Computed values

non-crystalline SiO2 carrying 4.1 OH per nm² of surface, Br atom (bonded to Hf; accepting an H bond from O; one of 4 alike) of intact adsorbed HfBr4, areal coverage of 0.69 per square nanometer; PBEsol ΔSCF on r²SCAN+rVV10 geometries (remark: not checked against measurements; one small patch, and a learned potential made the glass; the surface is metastable, as it has a lower form); ΔE_B(Br 3d5/2) relative to Hf-bonded Br in HfBr4 gas: -1.73 eV
C [Fd-3m], V migration by the interstitial mechanism, path: the lowest for long-range travel, charge 0; DFT-r2SCAN; activation energy for migration: 2.11 eV
gas-phase reaction MoF(OH)4 → MoF(OH)3 + OH; PBE0-D3(BJ) (remark: not checked against measurements); bond dissociation enthalpy, ΔH_298: 330.8 kJ mol⁻¹; entropy change of the reaction at 298 K and 1 bar: 160 J/(mol K)
amorphous Al2O3 with 7.2 OH per nm², reaction O-H* + AlMe2(OiPr) → O-AlMe2* + iPrOH (AlMe2(OiPr) = isopropoxodimethylaluminium) at a full inhibitor layer of (dimethylamino)trimethylsilane (bound by SiMe3(NMe2) + H* → SiC3H9* + C2H7N; 2.7 per nm²), less one molecule per cell,, 1.11 nm² cell; rev-vdW-DF2//r²SCAN+rVV10 (remark: not checked against measurements; one patch of a glass that a learned potential made; the slab has a lower form); TS energy relative to separated reactants: -2.12 eV; E_TS − E_IS, with the adsorbed state as initial state (IS): 0.02 eV; inhibitor-induced shift in transition-state energy (inhibited minus uninhibited surface, each at its best site): 0.03 eV; ΔE_r for forming the adsorbed products from the non-interacting reactants: -2.16 eV; E(separated products) − E(separated reactants): -1.45 eV
HZO (HfZrO4) [No. 65], Al_i center, each chemical potential set to the energy per atom of the pure element; r²SCAN with HSE06 band edges (remark: a lower state may be missing; not checked against measurements); ΔH_f (E_F = E_VBM + E_g/2): -2.73 eV; defect charge state q (E_F at midgap): 3 e
Au2Be [I4/mmm]; DFT-r2SCAN (remark: not checked against measurements); electron-phonon coupling parameter: 0.518; transport electron-phonon coupling constant λ_tr along a: 0.539; transport electron-phonon coupling constant λ_tr along c: 0.565; ω_log: 10.7 meV
an isolated pair of neutral B and Hg atoms, lowest electronic state found, relative to the separate atoms; scalar-relativistic PBE0 (remark: not checked against measurements); interaction energy ΔE_int at 0.5 Å: 655.7 eV; interaction energy ΔE_int at 0.6 Å: 378.4 eV; interaction energy ΔE_int at 0.7 Å: 222.4 eV; interaction energy ΔE_int at 0.8 Å: 132.5 eV; interaction energy ΔE_int at 0.9 Å: 80.89 eV; interaction energy ΔE_int at 1 Å: 50.54 eV
otherwise H-covered 4H-SiC(0001) with bilayer steps, reaction SiH2Cl* + H* → SiH2* + HCl(g) (elimination from an adsorbed fragment; the group's Cl leaves with the other site's H) at an atom of a step's edge and the lower terrace's nearest (C-SiH2Cl and Si-H), 2.62 nm² cell; ωB97M-V//r²SCAN+rVV10 (remark: not checked against measurements; the reference surface relaxed to a lower form); reaction energy with products at infinite separation: 1.69 eV; ΔE_r to the adsorbed product state, prior to desorption: 1.53 eV; energy needed to release the adsorbed product into the gas phase: 0.16 eV
a free-standing (111) film of 5 cation layers cut from polar orthorhombic (Pca21) HfO2, polar axis c, with 4 HF taken up on each face per 45 Å² cell; r²SCAN+rVV10 (remark: the same calculation in HSE06 missed its lab check; some molecules are loosely bound and turn easily; sensitive to the arrangement of H; the k-mesh can miss a band edge); ionisation energy from the bulk band edge (polarisation's positive face): 6.42 eV; ionisation potential from the bulk valence band maximum at the negatively polarised face: 9.04 eV
amorphous In-Ga-Zn-O (In:Ga:Zn = 3:1:2), O atom (bonded to 3 In; 3.73 Å from the defect) at an O vacancy holding one H (charge +1; as H on metal; the missing O was bonded to 3 In; nearest metals In at 2.0 Å, In at 2.0 Å, In at 2.2 Å, Ga at 3.5 Å and Zn at 3.7 Å); HSE06 on r²SCAN geometries (remark: such values missed their lab check; a learned potential made the glass); C_Q (e²qQ/h) of ¹⁷O: 4.30 MHz
beta-Ga2O3 [C2/m], Ge on Ga's site next to N on O's site, charge 0, on the Ga site with 4 O at 1.84 to 1.87 Å and the O site with 4 Ga at 1.87 to 2.07 Å, atom: Ge with 1 N at 1.79 Å and 3 O at 1.79 to 1.80 Å, part of the defect; r²SCAN ΔSCF (remark: such values missed their lab check); Ge 2p core-level shift with respect to Ge_Ga in the +1 charge state: -0.94 eV; Ge 2p BE shift due to initial-state effects, relative to the Ge-on-Ga defect at q = +1: -0.79 eV; final-state contribution to the Ge 2p core-level shift relative to Ge on the Ga site in charge state +1: -0.15 eV
amorphous SrTiO3, reaction Sr-O + H2O → Sr-OH + H-O of one molecule with one Sr-O bond, at one 2.76 Å bond picked for a low transition state, with the attacked Sr bonded to 7 O, and the leaving O to 2 Ti and 2 Sr at angles of 93°, 95° and 135° to the bond; rev-vdW-DF2 on r²SCAN+rVV10 geometries (remark: barely checked against measurements; a learned potential made the glass; other bonds change too; probably about 0.2 eV too low, to judge by coupled cluster on molecules; the search is unsure in glasses with a metal; the attacked bond doesn't fully break); E_TS (vs. free gas + empty glass): -0.56 eV; E_act with respect to the molecule's most favorable state next to the bond: 0.24 eV
Pca2_1 ZrO2 (110) slab in vacuum (8 cation layers), polarization along c, H2O adsorbed on both sides, 2 per side per 37 Å² surface cell; r²SCAN on r²SCAN+rVV10 geometries (remark: the same calculation in r2SCAN+rVV10 missed its lab check); γ_surf (mean of both faces, relative to the crystal and free H2O at 0 K): 0.07 J/m²; average adsorption energy E_ads per H2O molecule, referenced to the clean slab (negative if favourable): -1.832 eV
reaction Ti(Cp)* → Ti(cyclo[CCHCHCHCH])* + H* on Al-terminated Al3Ti(110); optB88-vdW//rev-vdW-DF2 (remark: the same calculation in rev-vdW-DF2 missed its lab check); activation energy from the adsorbed reactant: 1.76 eV
amorphous WO3 with 4.1 OH/nm² (model of the native oxide on W), reaction MoCl5 → MoCl4* + Cl* at a full inhibitor layer of butylphosphonic acid (bound by BuPO3H2 + OH* → PC4H10O3* + H2O; 1.4 per nm²), 1.46 nm² slab cell, gas phase at 10 Pa; transition-state theory on r²SCAN+rVV10 (remark: not checked against measurements; from a constrained structure, not a true saddle; one patch of a glass that a learned potential made; with estimated vibrations); log10 A (s⁻¹), reaction from the adsorbed state, 400 °C: 13.2; common logarithm of the forward reaction rate coefficient (per second, from the adsorbed state) at 400 °C: 10.9
one Ru atom on a free-standing 1H-WS2 sheet with an O impurity on one S site of the upper surface; RPBE on r²SCAN+rVV10 geometries (remark: not checked against measurements; assumes that the spin changes freely); through-sheet diffusion barrier from above, starting at the landing site: 3.74 eV; crossing barrier from the lower face to the upper face, with the landed adatom as initial state: 4.21 eV
atomic Si adsorbed on Si-terminated C49-TiSi2(021) (axes a < c < b); rev-vdW-DF2; shortest bond between an Si atom of the adsorbate and an Si atom of the surface: 2.26 Å; minimum bond length from adsorbed-species silicon to surface titanium: 3.02 Å
the gas-phase ion-pair formation e⁻ + Si(OMe)3(OEt) → Si(OMe)2(OEt)⁺ + OCH3⁻ + e⁻; ωB97M-V//ωB97X-D3(BJ) (remark: not checked against measurements); thermodynamic threshold (T = 0 K): 9.76 eV
amorphous In-Zn oxide (In:Zn = 1:2), O atom (neighbours In at 2.07 Å (which has 5 O), In at 2.16 Å (6 O), In at 2.19 Å (5 O), In at 2.24 Å (5 O); 2.63 Å from the defect) at interstitial H (charge -1; as H on metal; nearest metals In at 1.9 Å, In at 1.9 Å, In at 3.1 Å, Zn at 3.1 Å and Zn at 3.2 Å); r²SCAN ΔSCF (remark: not checked against measurements; a learned potential made the glass; usually not the lowest form at this charge; without the cell's charged background, about 0.2 eV higher per unit of positive charge); ΔE_B(O 1s) with respect to the pristine-film O average: -0.03 eV
H2O + SiH2(OH)(SnH3) reaction yielding SiH2(OH)2 + SnH4 in water, purely implicit solvation in pure water, undissociated molecules at 1 M; ωB97M-V/SMD//B3LYP-D4 (remark: checked against only a few measurements); ΔG at 25 °C: -97.1 kJ mol⁻¹; ΔE_rxn (electronic): -80.4 kJ mol⁻¹
amorphous InGaZnO4, O atom (neighbours Ga at 1.85 Å (which has 3 O), Zn at 1.93 Å (4 O), In at 2.09 Å (6 O); 3.51 Å from the defect) at an O vacancy (charge +1; the missing O was bonded to 1 In, 1 Ga and 1 Zn; nearest metals Zn at 1.9 Å, Ga at 2.0 Å, In at 2.6 Å, Ga at 2.6 Å and In at 2.9 Å); LAK on r²SCAN geometries (remark: a learned potential made the glass; it may ionize in a larger cell; this form is never the stable one in HSE06); local s spin magnetization inside the PAW sphere: 0.003 electrons; α minus β p-electron population in the atom's PAW sphere: 0.055 electrons
aqueous conversion of [WO3(C2H4NO2)(OH)]²⁻ (distorted octahedral, singlet, ligand bound by 1 amine N and 1 carboxyl O) to [WO2(C2H4NO2)(OH)3]²⁻ (octahedral, singlet, ligand bound by 1 amine N), balanced by liquid water; ligand, in any protonation state: glycinate; LC-ωPBE-D3(BJ)/SMD//B3LYP-D4 with no outer waters (remark: not checked against measurements); standard Gibbs energy change at 25 °C: 23.8 kJ mol⁻¹
gas-phase reaction AlMe2(iBu) → AlMe2 + iBu; ωB97M(2)//PBE0-D3(BJ) (remark: not checked against measurements); bond dissociation enthalpy, ΔH_298: 335.0 kJ mol⁻¹
ordinary-density a-SiO2 from a bond-switching model, with one extra Na atom, energetically preferred site of each cell, arithmetic mean over cells; r²SCAN+rVV10 on r²SCAN geometries (remark: not checked against measurements; the glass is a bond-switching model; charge or spin leaves the guest in some cells); (+/0) CTL above the VBM: 5.68 eV
ruthenium metal (Ru) [No. 194], Li_Ru center; DFT-r2SCAN; QTAIM atomic charge q(Li): 0.83 e; atomic magnetic moment of lithium: 0.0 μ_B; trace of the relaxation volume tensor: -1.3 Å^3; nearest Li–Ru separation: 2.65 Å
the reaction SiHN(CH3)2* → SiN(CH3)2* + H* on Ni-terminated δ-Ni2Si(100) (axes b < a < c); rev-vdW-DF2 (remark: not checked against measurements); reaction energy relative to isolated adsorbed species, without coadsorbate interactions: 0.23 eV
H-transfer step from adsorbed CHF3 to the Rh(111) surface, CHF3* → CF3* + H*; rev-vdW-DF2 (remark: this method missed its lab check); activation energy from the adsorbed reactant: 0.92 eV; apparent activation barrier, referenced to the gas-phase reactant: 0.73 eV
gas-phase protolysis Pt(CH3)3Cp + HCOOH → Pt(HCOO)(CH3)2Cp + CH4; transition-state theory with Eckart tunneling on ωB97M-V//ωB97X-D3(BJ) (remark: this method missed its lab check on rates); log₁₀ of the second-order rate constant (cm³ molecule⁻¹ s⁻¹) in the infinite-pressure limit at 100 °C: -33.3; log₁₀ of the second-order rate constant (cm³ molecule⁻¹ s⁻¹) in the infinite-pressure limit at 200 °C: -29.7; log₁₀ of the second-order rate constant (cm³ molecule⁻¹ s⁻¹) in the infinite-pressure limit at 300 °C: -27.2; log₁₀ of the second-order rate constant (cm³ molecule⁻¹ s⁻¹) in the infinite-pressure limit at 400 °C: -25.4
a-InGaO (In:Ga = 3:1), Ga atom (neighbours O at 1.86, 1.89 and 1.89 Å; H at 1.53 Å; nearest metal In at 3.00 Å; 1.53 Å from the defect) at an O vacancy holding two H (charge 0; as two H on metals; the missing O was bonded to 1 In and 2 Ga; nearest metals Ga at 1.8 Å, In at 2.2 Å, Ga at 2.5 Å, Ga at 2.9 Å and Ga at 3.5 Å); HSE06 ΔSCF on r²SCAN geometries (remark: not checked against measurements; a learned potential made the glass); ΔE_B(Ga 2p) with respect to the pristine-film Ga average: -0.78 eV
Si-terminated MoSi2(10-11) slab (hexagonal bulk structure) with CH3C(CH2)CH3 adsorbed; r²SCAN+rVV10//rev-vdW-DF2 (remark: the same calculation in rev-vdW-DF2 missed its lab check); adsorbate binding energy (negative = attractive): -1.53 eV; formation energy relative to CH4(g) and H2(g): 2.17 eV
second intermediate in the aqueous cleavage of the Si-N bond of SiH(OH)2-NHSiH3 (a cluster model of silicon nitride) by F⁻, 3 further explicit waters, etchant at 1 mol/L, associative path; at this point: adduct; B3LYP-D4/C-PCM; d(Si–N) for the bond to the leaving group: 2.057 Å; Si–F bond distance (new bond): 1.716 Å; new bond–leaving group bond angle: 174 °
the reaction SiOC(CH3)(CHC(CH3)(O))* → acac* + Si* on Co/Si-terminated CoSi(100), acac: acetylacetonate; harmonic transition-state theory on RPBE//rev-vdW-DF2; log10 k_f(200 °C) in s⁻¹: 5.3; log10 k_f(300 °C) in s⁻¹: 6.7; log10 k_f(400 °C) in s⁻¹: 7.7; log10 of the reverse rate constant in s⁻¹ at 300 °C, per site at unit coverages: 6.7